Computed values

Within RPBE//rev-vdW-DF2, the cyclo-CH(O)CH2CH2CHCHCH2CH2CH adsorption structure on Rh(111) (remark: the same calculation in rev-vdW-DF2 missed its lab check) is found to have an E_f [H2O(g)/CH4(g)/H2(g) reference] of 10.50 eV.
The reaction CH3* + H* → CH4(g) (recombinative desorption) at two neighbouring atoms of a step's edge (Si-CH3 and Si-H) on otherwise hydrogen-terminated 4H-SiC(000-1) surface with steps one bilayer high (2.62 nm² cell) was studied in HSE06-D3(BJ)//r2SCAN+rVV10 (remark: r2SCAN+rVV10 missed its lab check on barriers; a spin crossing wasn't calculated; a state with two lone dangling bonds may have a lower, spin-polarized form; a structure isn't fully relaxed; its electronic state is in doubt), where its reverse barrier height with respect to the products in their adsorbed state equals 0.83 eV.
Within LAK on r2SCAN geometries, a Zn atom (bonded to 4 O; 3.53 Å from the defect) at an O vacancy holding two H (charge 0; as two H on metals; the missing O was bonded to 2 In and 2 Zn; nearest metals In at 1.9 Å, In at 2.2 Å, Zn at 2.3 Å, Zn at 2.3 Å and Ga at 3.4 Å) in a-InGaZnO4 (low density, 5.24 g/cc) (remark: such values missed their lab check; a learned potential made the glass) is found to have a ⁶⁷Zn C_Q of -38.1 MHz.
the surface monovacancy on fcc Cu(111) (ideal cut) was studied in RPBE (remark: not checked against measurements), where its formation energy relative to the bulk equals 0.72 eV.
Within r2SCAN-D4//ωB97X-D3(BJ), the gas-phase DEA reaction MoF5 + e⁻ → MoF4 + F⁻ (remark: not checked against measurements) is found to have a thermochemical threshold Eth(0 K) of 1.06 eV.
the electron-impact fragmentation of ReS3 gas into the cation ReS2⁺ and the atomic anion S⁻ was studied in ωB97M-V//ωB97X-D3(BJ) (remark: not checked against measurements; a ground state's spin is unsure), where its thermochemical threshold Eth(0 K) equals 11.12 eV.
Substitutional nickel on the hafnium site in monoclinic HfO2 was studied in r2SCAN with HSE06 band edges (remark: this method missed its lab check on levels), where its no-phonon line energy for electron trapping by the defect in charge state -1 equals 3.86 eV, its Franck–Condon shift for electron capture at charge -1 equals 1.07 eV, its mean phonon energy ħω for electron capture at q = -1 equals 69 meV, its lower bound on the Huang–Rhys factor S for electron capture in charge state -1 equals 15.4, its classical energy barrier to non-radiative electron capture by the defect in charge state -1 equals 1.82 eV and its emission linewidth at 300 K for electron capture by the -1 charge state equals 0.69 eV.
Within optB86b-vdW, antiparallel bilayer HfSe2 sliding from AbC AcB to AbC BaC stacking (at -2% biaxial strain, sites lettered from the bottom, anions in capitals) (remark: not checked against measurements; rough, as the gap is nearly or fully closed; sensitive to the choice of valence shells) is found to have an interlayer binding energy of 22.12 meV/Å^2, an activation energy for interlayer sliding of 12.57 meV per unit cell, an interlayer sliding barrier per unit area of 1.087 meV/Å^2 and a critical shear stress for interlayer sliding of 259 MPa.
Within LAK ΔSCF on r2SCAN geometries, a Ta atom (bonded to 6 N at 2.13 to 2.47 Å; 2.1 Å into the electrode from the electrode's outer plane) in a stack of m-HfO2(001) between two TaN(001) contacts (remark: atoms' shifts narrowly missed their lab check; one small model of the interface; the stack has a lower, rebuilt form) is found to have a ΔEB(Ta 4f) relative to TaF5 vapor (solid referred to the Fermi level, vapor to the vacuum level) of -12.07 eV and a relative Ta 4f binding energy (mean line inside the electrode set to zero) of -0.21 eV.
Within r²SCAN, a Ga atom (bonded to 4 O; 3.27 Å from the defect) at interstitial H (charge -1; as H on metal; nearest metals Zn at 1.6 Å, Ga at 2.4 Å, Zn at 2.8 Å, Zn at 2.9 Å and Zn at 3.0 Å) in a-In–Ga–Zn–O with cation ratio In:Ga:Zn = 1:3:6 (remark: such values missed their lab check; a learned potential made the glass; usually not the lowest form at this charge) is found to have a ⁷¹Ga quadrupolar coupling constant C_Q of 15.1 MHz and an asymmetry parameter of the nuclear quadrupole interaction of 0.77.
Within r²SCAN, iridium in place of an titanium atom in amorphous Ru50Ti50 (mean over sites) (remark: not checked against measurements; a learned potential made the glass; only 1 site gave a value; sites were chosen for an easy hop of the host's atom) is found to have a binding energy with an adjacent titanium vacancy, positive when binding is favorable of 0.11 eV and a migration barrier into a neighboring Ti vacancy of 1.53 eV.
Within r2SCAN+rVV10, the band of the antisymmetric C-H stretch of CH3 bonded to N (the lower in wavenumber of 2 such; one mode per cell) at the reacting site after the step Hf(NEtMe)4 → Hf(NEtMe)3* + NEtMe* on p(2×2) asymmetric-dimer phase of bare Si(100) (1.2 nm² cell) (remark: the product may have lower forms) is found to have an average bond length for the stretching mode of 1.101 angstrom and a Cartesian interatomic force constant along the bond of 27.9 eV/Å².
Within r2SCAN+rVV10, the reaction [C6H5N]H* + Hf(NMe2)4 → [C6H5N]Hf(NMe2)3* + HNMe2 (Hf(NMe2)4 = tetrakis(dimethylamido)hafnium) at a full inhibitor layer of aniline (bound by aniline → C6H6N* + ½ H2; 2.6 per nm²) on Mo (110), bare (1.54 nm² cell) (remark: not checked against measurements) is found to have a ΔE‡ relative to the separated reactants of 0.53 eV, a ΔE‡ (from the adsorbed state) of 1.43 eV, a reaction energy from the separated reactants to the adsorbed products of -0.69 eV and an E(separated products) − E(separated reactants) of -0.39 eV.
Within r2SCAN+rVV10, adsorbed SF4 on TMS-capped α-cristobalite SiO2(101), 2.4 O-TMS/nm² and 2.4 OH/nm² (coverage 0.61 per nm², intact) (remark: distant slab atoms move, so it may depend on the cell's size; one of several forms of this termination; at best metastable, as a reacted form is lower in r2SCAN+rVV10) is found to have an energy cost of deforming the surface to its adsorbed geometry of 0.26 eV, an adsorbate preparation energy of 0.08 eV, an interaction energy of adsorbate and substrate frozen in their adsorbed geometries of -0.85 eV, a nonlocal vdW term of the adsorption energy of -0.35 eV, an adsorption-induced change in zero-point energy of 0.02 eV and a highest harmonic vibrational frequency of the adsorbate of 858 cm-1.
a random fcc Ag0.917Cu0.083 alloy was studied in r²SCAN, where its a0 equals 4.069 angstrom, its average Ag-Ag bond length, d_avg equals 2.886 angstrom, its mean Ag-Cu bond length equals 2.835 angstrom and its average Cu-Cu bond length, d_avg equals 2.826 angstrom.
SiGe (F-43m) at a substitutional N doping level of 3.7×10²⁰ cm⁻³ (Ge-site dopant fraction x = 1.56%) (ordered alloy, periodic array of neutral dopants, at the undoped r2SCAN lattice, site symmetry 3m, no spin-orbit coupling) was studied in LAK on r2SCAN geometries (remark: not checked against measurements), where its energy separation of the L valley from the lowest conduction band minimum in the undoped crystal equals 0.451 eV.